First-principles data

formula & symmetry & system & functional & remark & smallest-magnitude principal value of the ⁶⁹Ga hyperfine tensor [MHz] & middle principal value of A(⁶⁹Ga) by magnitude [MHz] & principal value of A(⁶⁹Ga) with the greatest magnitude [MHz] \\
\hline
wurtzite GaN & - & complex formed by Ga-site Sn and Ga-site Fe (Sn(Ga)–Fe(Ga)), charge +1, spin 5/2, about Cs symmetry, nucleus: Ga with 4 N at 1.94 to 1.95 Å, 3.19 Å from the atom with the most spin, mean of 2 alike & HSE06 & the isotropic part lacks core polarization & 4.55 & 5.33 & 7.84 \\
beta-Ga2O3 & C2/m & Ca on Ga's site next to Cl on O's site, charge +2, spin 1, on the Ga site with 4 O at a mean 1.84 Å and the O site with 3 Ga at a mean 1.91 Å, about C1 symmetry, nucleus: Ga with 6 O at 1.90 to 2.20 Å, 2.0 Å from the atom with the most spin & HSE06 & the isotropic part lacks core polarization & -25.1 & -25.2 & -26.2 \\